ruthenium at the Σ3 (111)[11̄0] symmetric tilt grain boundary in fcc copper, 1 solute atom per 0.66 nm² / RPBE (remark: the same calculation in r2SCAN missed its lab check) / lowest segregation energy, referenced to a substitutional site in bulk Cu (negative values favour segregation): 0.03 eV
Hf at the coincidence interface of Cu(111) with N-terminated TiN(111), one solute atom per 0.66 nm², matched at 4:3 surface cells, rotated by 30°, TiN strained by -2.4% and -2.4% / r2SCAN meta-GGA (remark: not checked against measurements; an idealized interface, with no sites tried inside the TiN; the two sides sheared, so it depends on the coverage) / lowest segregation energy, referenced to a substitutional site in bulk Cu (negative values favour segregation): -2.66 eV
tin at the coincidence-lattice interface of copper (111) with the nitrogen-terminated (0001) face of WC-type TaN, 0.66 nm² of interface per solute atom, surface cell ratio 4:3, relative rotation 30°, residual TaN strain -0.6% / -0.6% / RPBE (remark: not checked against measurements; an idealized interface, with no sites tried inside the TaN) / lowest segregation energy, referenced to a substitutional site in bulk Cu (negative values favour segregation): -0.02 eV
P at the Cu/β-Si₃N₄ coincidence phase boundary, (111) plane of Cu against (0001) plane of β-Si₃N₄, most favourable interstitial site, a single solute atom per 0.50 nm², 9:1 in-plane cell ratio, misoriented by 0°, Si₃N₄ strained -0.3%/-0.3% / r2SCAN meta-GGA (remark: not checked against measurements; an idealized interface, with no sites tried inside the Si3N4) / energy of the segregated solute minus that of the solute on a substitutional site in bulk Cu: -0.06 eV
Ti at the coincidence interface of Cu(111) with O-terminated α-quartz SiO2(0001), one solute atom per 0.66 nm², matched at 4:1 surface cells, rotated by 0°, SiO2 strained by 2.8% and 2.8% / RPBE (remark: not checked against measurements; an idealized interface, with no sites tried inside the SiO2) / lowest segregation energy, referenced to a substitutional site in bulk Cu (negative values favour segregation): -3.04 eV